DFT results

HSE predicts that an O vacancy near the interface of SiO2 on the (0001) and (000-1) faces of 4H-SiC (depth 2.6 Å in a-SiO2 from interface 1, on Si-face 4H-SiC (0001), site with 2 Si bonds) (remark: one site in one model; shallow levels aren't counted) has a most stable defect charge state at the valence-band edge of 4H-SiC of 2 e and a lowest-formation-energy charge state at the 4H-SiC conduction band minimum of 0.00 e.